First-principles data

crystal	symmetry	case	functional	result
RbLiIrCl6	P-31c	-	r²SCAN	density of states within about 0.4 eV of the Fermi level 0.515 states/eV per atom; spin polarisation near the Fermi level -61.43 %; largest spin moment on one atom 0.600 μB; energy relative to the P312 order -0.399 meV/atom
VSnSe3Te	Pm	on the lattice of VPtSe3Te	rev-vdW-DF2	density of states within about 0.2 eV of the Fermi level 0.652 states/eV per atom; spin polarisation near the Fermi level 47.31 %; largest spin moment on one atom 1.184 μB